Calculated properties

compound  functional  zero-point energy correction at the permeation transition state relative to the free gas [eV]
one H2O molecule on free-standing graphene with a four-atom hole (one C and its three neighbours)  r2SCAN+rVV10  0.127
one N2 molecule on free-standing monolayer h-BN with a four-atom hole (one N and its three neighbours) whose 6 rim atoms each carry one H  r2SCAN+rVV10  0.054